Calculated properties

| Compound | Symmetry | System | Functional | Remark | Calculated smallest direct gap [eV] |
|---|---|---|---|---|---|
| Sn₃Ge₂Si | #119 | (100) face, 6.5 Å film, hydrogen-capped | hybrid DFT (HSE06) | - | 1.837 |
| ordered RbMg₀.₅Cd₀.₅F₃ | #225 | (110) face, 6.0 Å film | HSE12s | - | 5.821 |
| TlAuI₆ | #12 | (010) face, 11.2 Å film | DFT (r2SCAN) | - | 1.288 |
| B₄P₂AsSb | #8 | (010) face, 8.4 Å film | HSE03 | - | 1.108 |
| KCuH₂ | #12 | (110) face, 8.3 Å film | HISS | - | 3.236 |
| Tl₄ZrTe₄ | #12 | (110) face, 4.0 Å film | DFT (LDA) | - | 0.416 |
| TiRu₂Si | #225 | - | HISS | - | 1.649 |
| CsF₂ | #139 | (001) face, 14.2 Å film | vdW-DF3-opt1 | - | 0.615 |
| BaMgS2 | Pnma | - | hybrid DFT (HSE06) | - | 3.381 |
| AuHS | #39 | free-standing 2D crystal, 1 layer | r2SCAN+D3(BJ) | - | 2.144 |
| Mg₂PbS₃ | #164 | (112̄0) face, 9.5 Å film | HISS | - | 1.744 |
| ordered In₀.₇₅Al₀.₂₅As | #156 | - | optPBE-vdW | doubtful: the gap is so narrow that the bands may be crossed or inverted | 0.037 |
| Sr2BiI | - | (11-20) film, about 10 Å thick (on the ordered crystal's own axes) | hybrid DFT (HSE06) | - | 1.283 |
| AgInHfS₃ | #63 | (110) face, 7.0 Å film | hybrid DFT (HSE06) | - | 1.687 |
| LaYSc₂O₆ | #31 | - | HISS+SOC | - | 7.044 |
| Pb₂SnS₂Te | #164 | (112̄0) face, 8.5 Å film | LAK | - | 1.520 |